Compound; Symmetry; Functional; min. Hf–1NN distance [Å]; Maximum first-shell bond length around hafnium [Å]
hafnium tin platinum sulfide HfSnPt2S8; P2/m; r²SCAN+rVV10; 2.531; 2.567
Ge2HfNi2Si2Zr3; Cm; r2SCAN; 2.768; 2.973
Hf2N2O; C2/m; r2SCAN; 2.044; 2.410
rubidium silver hafnium telluride Rb2Ag2HfTe4; C2/m; r2SCAN; 2.921; 2.963